We ran r2SCAN+rVV10 on the ligand transfer O* + SOCl2 → O-SOCl* + Cl*, which hands Cl to a top Zr atom (originally bonded to 6 O) on clean m-ZrO2(-111) (A = 1.33 nm² per surface cell) and found that its r(Cl-Zr) at the TS, bond formed is 2.57 Å, its r(S-O) at the TS, bond formed is 1.64 Å, its sulfur-chlorine distance in the transition-state geometry, for the bond that breaks is 2.56 Å and its lower bound for the TS imaginary mode (magnitude) is 122 1/cm.